Simulation summary

## cubic C (Fd3̄m), (111) surface, 18.6 Å film, hydrogen-capped
MS2 results
ionization potential: 3.69 eV

## alpha-SnO, sheet, 2 layers
PBE+D3 results
ionization potential: 4.48 eV
expt.: SnO (P4/nmm): ionisation energy = 4.65 eV (film, p-type, measured in air, photoelectron spectroscopy in air)

## HgTe, (110) film, about 14 Å thick, with Se for the outermost Te
HSE06@PBE results
ionization potential: 5.51 eV

## trigonal Pb₃S₂Se (P3̄m1), (101̄0) surface, 7.3 Å film
HSE03 results
ionization potential: 5.39 eV

## 6H-CdI₂ (P3m1), sheet, 2 layers
r2SCAN+D4 results
ionization potential: 6.58 eV

## monoclinic ordered Ga₀.₂₅Al₀.₇₅As₀.₇₅Sb₀.₂₅ (Cm), (010) surface, 6.1 Å film
PBE+D3(BJ) results
ionization potential: 5.16 eV

## cubic NaAsF₆ (Fm3̄m), (001) surface, 4.0 Å film
PBEsol+D3 results
ionization potential: 9.32 eV

## rhombohedral BAlNP (R3m), (112̄0) surface, 7.9 Å film
WC results
ionization potential: 5.17 eV

## rhombohedral gold gallium telluride (AuGaTe₂) (R3m), (112̄0) surface, 4.5 Å film
DFT (PBE) results
ionization potential: 5.38 eV

## trigonal HfSSe (P3m1), sheet, 1 layer
PBE+D3(BJ) results
ionization potential: 5.73 eV

## tetragonal potassium aluminum fluoride (KAlF₄) (I4̄m2), (100) surface, 11.0 Å film
DFT (PBE) results
ionization potential: 8.82 eV

## 1T-HfSe₂, sheet, 2 layers
DFT-LDA results
ionization potential: 5.67 eV

## GeSb2Se4 (R3m), sheet, 1 layer
rev-vdW-DF2 results
remark: doubtful
ionization potential: 5.83 eV

## trigonal YOF, (0001) surface, 6.3 Å film
DFT (PBE) results
ionization potential: 6.06 eV

## rhombohedral ordered In₀.₅Ga₀.₅P₀.₅As₀.₅ (R3m), (112̄0) surface, 6.2 Å film
r2SCAN meta-GGA results
ionization potential: 5.35 eV

## orthorhombic MgSiN2 (Pna21), (010) surface, 16.2 Å film
DFT (PBE) results
ionization potential: 5.48 eV

## rhombohedral cobalt aluminum oxide (CoAlO₃) (R3̄), (0001) surface, 4.3 Å film
TPSS results
ionization potential: 4.01 eV

## gamma-Y2Si2O7 (P21/c), (010) surface, 5.4 Å film
DFT (PBEsol) results
ionization potential: 6.24 eV

## chalcopyrite AgInSe₂, (110) surface, 4.4 Å film
LAK results
ionization potential: 6.13 eV

## monoclinic W₃S₅Te (Cm), sheet, 2 layers
PBE+D3(BJ) results
remark: doubtful
ionization potential: 4.30 eV

## trigonal GaAlNP (P3m1), (112̄0) surface, 10.6 Å film
DFT-LDA results
ionization potential: 5.24 eV

## trigonal SbI₃, sheet, 2 layers
r2SCAN+D3(BJ) results
ionization potential: 6.24 eV

## tetragonal LaSH (P4/nmm), (100) surface, 8.1 Å film
r2SCAN meta-GGA results
ionization potential: 4.34 eV

## trigonal TlAlPAs (P3m1), (112̄0) surface, 6.2 Å film
HSE06+D3(BJ) results
ionization potential: 5.58 eV